Computed values

Task: estimate the r2SCAN meta-GGA result for UCuP₂ (P4/nmm, No. 129).
Answer: polycrystalline transverse sound velocity 2.687 km s⁻¹ and Debye temperature (elastic) 345.3 K

Q: What does rVV10 give for CCl₃F₃Si (C2/m, No. 12) (under uniaxial strain of +0.8% in the [100] direction)?
A: The harmonic average of the effective mass of holes over crystal directions is 2.457 m0, the ΔE vs. the undeformed cell is 0.063 meV/atom and the applied uniaxial stress (σ > 0 for tension) is 0.123 GPa.

Q: What does PET-OMat-S (machine-learned potential) give for In2NSb (R3m) (+4.5% shear strain between [0001] and [11-20])?
A: The ΔE vs. the undeformed cell is 1.625 meV/atom and the shear stress is 0.484 GPa.

Task: estimate the rev-vdW-DF2 result for Ga₂B₂N₃Sb (P3m1, No. 156) (in the Ga₂B₂N₃As lattice).
Answer: density of states N(E) averaged over approximately E_F ± 0.2 eV 0.180 states/eV per atom

Task: estimate the HSE06+D3(BJ) result for n-decane (C₁₀H₂₂) (remark: doubtful).
Answer: harmonic average of the effective mass of holes over crystal directions 1.864 m0

Q: What does HSE06 hybrid DFT give for Ag₂GeSSe₂ (Cmc2₁, No. 36)?
A: The maximum distance from Ag to its first-shell neighbors is 2.742 angstrom.

Task: estimate the DFT (PBEsol) result for NaCl-type NpS (+2.4% (001) biaxial strain, out-of-plane dimension fixed) (remark: doubtful).
Answer: ΔE vs. the undeformed cell 19.73 meV/atom

Task: estimate the DFT (PBEsol) result for quaternary Heusler CrFeCoGe (+1.6% (001) biaxial strain, out-of-plane dimension fixed).
Answer: mean nearest-neighbor separation 2.467 angstrom, distance from cobalt to the closest atom in its first coordination shell 2.467 angstrom and maximum distance from Co to its first-shell neighbors 2.467 angstrom